We ran r2SCAN+rVV10 on one Cl atom on a free-standing trigonal-prismatic (1H) WSe$_{2}$ monolayer with one missing Se in each face at the closest possible spacing (at the transition state for passing through) (remark: bonds of the sheet break open) and found that its highest harmonic normal-mode frequency of the guest with all host atoms fixed is 468 cm-1, its 2nd highest harmonic wavenumber of the guest with the sheet frozen is 333 cm-1 and its 3rd highest harmonic frequency of the guest with the sheet frozen, imaginary given as negative is -136 cm-1. We ran HSE06-D3(BJ)//r2SCAN+rVV10 on the ligand transfer Cl* + CF3COOH → CF3COO* + HCl, which hands CF3COO to a top Hf atom (originally bonded to 4 O and 3 Cl) on m-HfO$_{2}$($\bar{1}$11) chlorinated to 9.2 Cl per nm² (1.31 nm² cell) (remark: not checked against measurements; a far lower form of the product probably exists; includes the strain of a crowded layer; the product has a lower form) and found that its ΔE (separated reactants → separated products) is 0.30 eV and its ΔE$_{des}$ of the gaseous product is 0.32 eV. We ran r2SCAN meta-GGA on diffusion of the pair of substitutional Cu and a vacancy on Rh sites along the Σ5 (310)[001] symmetric tilt grain boundary in CsCl-type RhAl (remark: not checked against measurements) and found that its segregation energy relative to the same defect in bulk RhAl (negative = favourable) is -1.36 eV. We ran r2SCAN+rVV10 on the band of the symmetric Si-H stretch of SiH2 bonded to two Ge (one mode per cell) at the reacting site before the step SiH2* → Si* + H2(g) (bridging the two atoms of one dimer (Ge and Ge)) on otherwise H-covered Si(001)-2×1, with its top layer of Ge (2.4 nm² cell) and found that its avg. bond length (stretching bonds) is 1.483 Å and its Cartesian IFC between the bonded atoms in the bond direction is 17.1 eV/Å². When a slab model of the monoclinic Hf$_{0.5}$Zr$_{0.5}$O$_{2}$ (011) surface (P21/c, free-standing, 8 cation layers) (Hf and Zr in alternate planes, with 3 NH3 taken up on each face per 38 Å² cell) is calculated with LDA on r2SCAN+rVV10 geometries (remark: not checked against measurements; sensitive to the arrangement of H), the magnitude of the vacuum-level offset between the two faces is 0.11 eV. We ran r2SCAN meta-GGA on an O atom (bonded to 1 Ga and 2 Zn; 3.22 Å from the defect) at an O vacancy (charge +2; the missing O was bonded to 1 Ga and 3 Zn; nearest metals Zn at 2.2 Å, Zn at 2.3 Å, Zn at 2.3 Å, Ga at 2.7 Å and Zn at 3.2 Å) in amorphous 1:1:2 indium-gallium-zinc oxide (remark: such values missed their lab check; a learned potential made the glass) and found that its ¹⁷O C_Q is 4.66 MHz and its quadrupolar asymmetry is 0.11. We ran r2SCAN+rVV10 on hydroxylated m-ZrO$_{2}$(001) (7.5 bridging OH/nm²) after adsorption of 5.6 HCl/nm² (1.07 nm² cell) (remark: a rebuilt layer, which a real surface needn't reach) and found that its mean Bader charge of added H bonded to 1 O is 0.63 e and its average H-O distance for added H with 1 bonded O neighbors is 0.996 Å. We ran PBEsol on HSE06 geometries on Zn on La's site in hexagonal La2O3 [P-3m1] (charge +1, spin 1, about Cs symmetry, nucleus: La with 7 O at 2.30 to 2.70 Å, 2.7 Å from the atom with the most spin, mean of 2 alike) (remark: a lower, rearranged state exists; the isotropic part lacks core polarization) and found that its A$_{iso}$(¹³⁹La) is -12.3 MHz and its anisotropic ¹³⁹La hyperfine coupling constant b (A∥ = a + 2b) is 10.8 MHz. We ran r2SCAN + Landauer transport on Ni impurity at the fcc Rh Σ9 (114)[1$\bar{1}$0] symmetric tilt GB (substituting for Rh, 3.26 solute atoms per nm²) (remark: this method missed its lab check on pure metals' clean boundaries; what a magnetic solute adds depends strongly on the functional; the functionals differ on the solute's moment; may not be converged) and found that its Δγ$_{GB}$ (specific resistance change from the clean GB) is 0.021 fΩ m², its area-specific resistance is 0.431 fΩ m², its mean reflection coefficient for electrons is 50.5 % and its Landauer–Büttiker conductance per unit area is 1.172 ×10¹⁵ S/m². We ran ωB97M-V//ωB97X-D3(BJ) on the gas-phase protolysis Ni(acac)2 + (CH3)3CNH2 → Ni((CH3)3CNH)(acac) + Hacac (Hacac: acetylacetone (enol), acac: acetylacetonate) (remark: this method missed its lab check on transition metals' reaction enthalpies; a ground state's spin is unsure) and found that its 298 K reaction enthalpy is 119.2 kJ mol⁻¹, its ΔG$_{rxn}$ (100 °C, 1 bar) is 115.6 kJ mol⁻¹, its ΔG$_{rxn}$ (200 °C, 1 bar) is 115.0 kJ mol⁻¹, its ΔG$_{rxn}$ (300 °C, 1 bar) is 114.5 kJ mol⁻¹ and its ΔG$_{rxn}$ (400 °C, 1 bar) is 114.1 kJ mol⁻¹. When a single Ru adatom on uncoated GaAs(110) is calculated with HSE06//r2SCAN+rVV10 (remark: the same calculation in r2SCAN+rVV10 missed its lab check on barriers; the adatom is metastable, as it's lower once it enters or rearranges the surface; it may sink or react before it hops; it lies within the top layers, so is no ordinary adatom; the saddle lies beneath the surface; functionals disagree on its spin), the E$_{d}$ (hopping, second easiest direction) is 1.284 eV. When the band of the rock of NH2 bonded to Ga (mixed with the wag of NH2 bonded to Ga and Hf; twist of NH2 bonded to Ga and Hf; the higher in wavenumber of 2 such; one mode per cell) at the reacting site after the step N-H* + HfCl4 → N-HfCl3* + HCl on saturated GaN(10$\bar{1}$0) with one Ga–NH$_{2}$ bond per topmost Ga and one N–H bond per topmost N (1.0 nm² cell) is calculated with GGA-PBEsol (remark: the product may have lower forms), the harmonic frequency ω is 948 cm-1. When a Pb adatom on Hf(0001) is calculated with r2SCAN+rVV10 (remark: this method missed its lab check on metal adatoms; the slab's magnetism may be an artefact), the adsorption energy relative to the free atom (negative = bound) is -4.084 eV. When CH$_{3}$CH(CH$_{3}$)OH on Mo(110) with 10.7 preadsorbed CO per nm² (1.12 nm² cell) is calculated with optB88-vdW//rev-vdW-DF2 (remark: the same calculation in rev-vdW-DF2 missed its lab check on clean surfaces), the surface binding energy of the adsorbate, E$_{b}$ (negative if bound) is -0.36 eV. We ran r2SCAN meta-GGA on a free-standing 4.8 nm thick (110) film of CuAl2 [I4/mcm] (45 atomic layers, both faces Al-terminated and cut 1.35 Å above the next Al layer, 300 K, current along [001], by projection on atomic spheres) and found that its fraction of the ballistic conductance carried by layer 7 from the top (Cu) is 4.8 %, its fraction of the ballistic conductance carried by layer 8 from the top (Al) is 1.0 %, its fraction of the ballistic conductance carried by layer 9 from the top (Al) is 2.0 %, its fraction of the ballistic conductance carried by layer 10 from the top (Al) is 1.0 %, its fraction of the ballistic conductance carried by layer 11 from the top (Cu) is 5.0 % and its fraction of the ballistic conductance carried by layer 12 from the top (Al) is 1.0 %. We ran TASK on an As vacancy carrying 2 added H near the interface of an Al$_{2}$O$_{3}$ layer on Ga-terminated GaAs(001) (1.7 Å into the GaAs from interface 1, the upper cation-terminated (001) face of GaAs against Al2O3) (remark: one site in one model; includes a wider rearrangement of the stack; the same calculation in HSE06 missed its lab check) and found that its thermodynamic charge-state transition energy (+1/0) from the valence band top of GaAs is 0.28 eV and its thermodynamic charge-state transition energy (0/-1) from the valence band top of GaAs is 0.35 eV. When oxygen vacancy near the a-HfO$_{2}$/a-SiO$_{2}$ interface (2.9 Å into the amorphous HfO2 from interface 2, total charge +1, reaction: H in the O vacancy → the vacancy + H on a nearby anion) is calculated with HSE06 + transition-state theory with a kT/h prefactor (remark: one path at one site in one model; not checked against measurements), the log10 of the ZPE-corrected forward rate constant in s⁻¹ at 125 °C is -28.5 and the log10 of the ZPE-corrected forward rate constant in s⁻¹ at 400 °C is -11.3. We ran r2SCAN+rVV10 on polar orthorhombic (Pca21) ZrO2 with Tm on 6.25% of the cation sites and compensating vacancies on 1.56% of the O sites (stress-free, one quasi-random Zr30Tm2O63 cell) (remark: not checked against measurements) and found that its arithmetic mean of the Voigt and Reuss bulk moduli is 208 GPa and its shear modulus (Voigt–Reuss–Hill average) is 100 GPa. When the reaction Mo(CH3C(CH2)(CH3)N)((CH3)3CN)* → Mo((CH3)3CN)* + CH3C(CH2)(CH3)N* on Si-terminated Mo5Si3(110) is calculated with harmonic transition-state theory on r2SCAN+rVV10//rev-vdW-DF2 (remark: the same calculation in rev-vdW-DF2 missed its lab check on barriers), the log10 k$_{fwd}$ (s⁻¹) at 200 °C is -0.5, the log10 k$_{fwd}$ (s⁻¹) at 300 °C is 1.9, the log10 k$_{fwd}$ (s⁻¹) at 400 °C is 3.6 and the log10 of the reverse reaction rate per site in s⁻¹ at unit coverages and 300 °C is 5.9. We ran transition-state theory with Eckart tunneling on PBE0-D3(BJ)//ωB97X-D3(BJ) on WO(OH)2Cl2 + H2O → WO(OH)3Cl + HCl (gas-phase protonolysis) (remark: the same calculation in ωB97M-V missed its lab check on rates) and found that its base-10 logarithm of the limiting high-pressure rate constant k$_{∞}$ in cm³ molecule⁻¹ s⁻¹ at 100 °C is -14.4, its base-10 logarithm of the limiting high-pressure rate constant k$_{∞}$ in cm³ molecule⁻¹ s⁻¹ at 200 °C is -14.3, its base-10 logarithm of the limiting high-pressure rate constant k$_{∞}$ in cm³ molecule⁻¹ s⁻¹ at 300 °C is -14.2 and its base-10 logarithm of the limiting high-pressure rate constant k$_{∞}$ in cm³ molecule⁻¹ s⁻¹ at 400 °C is -14.0. When an O atom (of a hydroxyl; neighbours In at 2.16 Å (which has 6 O), In at 2.32 Å (6 O), In at 2.48 Å (6 O); H at 0.983 Å; 0.98 Å from the defect) at interstitial H (charge -1; as a hydroxyl; nearest metals In at 2.5 Å, In at 2.5 Å, Zn at 2.5 Å, In at 2.8 Å and In at 3.0 Å) in amorphous 4:1:1 indium-gallium-zinc oxide is calculated with LAK ΔSCF on r2SCAN geometries (remark: a learned potential made the glass; metals trap two of the electrons, and in HSE06 such forms are almost never as stable as charge +1; includes a lasting rearrangement of the glass; without the cell's charged background, about 0.2 eV higher per unit of positive charge), the O 1s chemical shift in binding energy, referenced to the average of all O sites in the defect-free film is 1.25 eV. We ran r2SCAN meta-GGA on B at a vacancy trap on the Mo sublattice of molybdenum phosphide (MoP) [#187] (B next to 3 P and 3 Mo) and found that its nearest B–P separation is 1.94 Å, its nearest B–Mo separation is 2.40 Å, its d(B–nearest occupied ideal P site) is 1.84 Å and its separation between the boron atom and the closest vacant molybdenum lattice site is 2.4 Å. We ran ωB97M-V/SMD//B3LYP-D4 on the second transition state in the aqueous oxidation of the Si-P bond of Si(OH)3-PH2 (a cluster model of phosphorus-doped silicon) by peracetic acid (3 further explicit waters, etchant at 1 mol/L, multistep oxidation; at this point: Si-O forms) and found that its WBI(Si–P_leaving) is 0.73, its IAO-derived charge of the silicon center is 1.63 e, its leaving-phosphorus IAO charge is 0.96 e and its Wiberg bond index of the forming Si–O bond is 0.18. We ran r2SCAN ΔSCF on an O atom (of a hydroxyl; neighbours Zn at 2.04 Å (which has 4 O), Zn at 2.06 Å (4 O), Zn at 2.09 Å (4 O); H at 0.977 Å; 0.98 Å from the defect) at interstitial H (charge -1; as a hydroxyl; nearest metals Zn at 2.4 Å, Zn at 2.4 Å, Zn at 2.5 Å, Zn at 2.6 Å and Zn at 2.6 Å) in amorphous In-Zn-O with In:Zn = 1:5 (remark: a learned potential made the glass; it may ionize in a larger cell; metals trap two of the electrons, and in HSE06 such forms are almost never as stable as charge +1; includes a lasting rearrangement of the glass; without the cell's charged background, about 0.2 eV higher per unit of positive charge) and found that its O 1s chemical shift in binding energy, referenced to the average of all O sites in the defect-free film is 1.80 eV. When a surface Zn atom (bonded to 2 F and O, and to F of the adsorbate; 1.1 Å below the adsorbate-free surface's top heavy atom) beside reacted WF6 (split into F5W (on O and Zn) and F (on Zn)) on fluorinated wurtzite ZnO(10-10), with 11.9 F per nm² (coverage 0.75 per nm²) is calculated with r2SCAN on r2SCAN+rVV10 geometries (remark: the surface is metastable, as it has a lower form; other products may be lower), the net Bader charge of the zinc atom in the ground state is 1.46 e and the Bader charge on core-ionised Zn, counting the hole's positive charge is 2.08 e. We ran RPBE on Ti substituting for Co at the coincidence interface of Si-terminated CoSi2(111) with Si-terminated 3C-SiC(111) (one solute atom per 1.10 nm², matched at 9:13 surface cells, rotated by 13.9°, SiC strained by 1.5% and 1.5%) (remark: the same calculation in r2SCAN missed its lab check; an idealized interface, with no sites tried inside the SiC; may depend strongly on the coverage) and found that its Rice-Wang ΔW$_{sep}$ per solute, solute retained on the cleaved CoSi$_{2}$ surface (< 0 embrittling) is 0.04 eV. When the vapor-phase conversion of TiH$_{2}$Cl$_{2}$ and AlH$_{3}$ into TiH$_{3}$Cl and AlH$_{2}$Cl by exchange of ligands is calculated with ωB97X-D3(BJ), the r(Ti–Cl) of the reacting bond in the first reactant is 2.16 Å, the Mayer's bond order for the reacting titanium-chlorine bond in the first-listed reactant is 1.14, the first reactant's Hirshfeld charge on titanium is 0.48 e, the reacting Al-H bond distance in reactant 2 is 1.59 Å, the Mayer bond order of the reacting Al-H bond in the second reactant is 0.95 and the Hirshfeld charge on Al in the second reactant is 0.49 e. When S trapped at a vacancy of Zr in ZrSi2 [Cmcm] (S next to 2 Si and 5 Zr, host Si displaced off the lattice sites, including the vacancy's formation, S taken from S2 gas, removed Zr referred to the pure element) is calculated with r2SCAN+rVV10 on rescaled r2SCAN geometries (remark: not checked against measurements), the energy of solution ΔE$_{sol}$ (ZPE not included) is 3.72 eV and the impurity solution energy after r2SCAN zero-point correction is 3.74 eV. We ran r2SCAN+rVV10//rev-vdW-DF2 on N$_{2}$H$_{4}$* → NH$_{2}$NH* + H* on acac-precovered Ru(10$\bar{1}$5) (1.8 acac/nm²) (1.69 nm² cell, acac: acetylacetonate) (remark: not checked against measurements) and found that its reaction energy for separately adsorbed reactants and products is -0.23 eV. When a single interstitial La atom in a-Y$_{2}$Si$_{2}$O$_{7}$ (charge +3, Fermi level at mid-gap, mean over cells' lowest sites) is calculated with r2SCAN+rVV10 on r2SCAN geometries (remark: not checked against measurements; a learned potential made the glass), the solution energy with respect to elemental bulk La is -4.62 eV and the solution energy (atomic La reference) is -8.84 eV. When m-phase Hf$_{0.5}$Zr$_{0.5}$O$_{2}$ (P21/c) containing zinc at 6.25% and tungsten at 6.25% of all cations (stress-free, one quasi-random Hf14Zr14Zn2W2O64 cell) is calculated with r2SCAN+rVV10, the β is 99.1 deg and the V per cation is 34.30 Å^3. We ran HSE06 on r2SCAN+rVV10 geometries on layered hexagonal phase of AlN containing zinc at 8.33% and hafnium at 8.33% of the cation sites, constrained to stay flat (clamped to the wurtzite phase's (0001) plane at +1% biaxial strain, one quasi-random Al40Zn4Hf4N48 cell) (remark: not checked against measurements) and found that its valence-band edge referenced to that of the wurtzite film, with anion-site alignment is 0.87 eV and its anion-aligned CBM shift from the wurtzite film is 0.44 eV.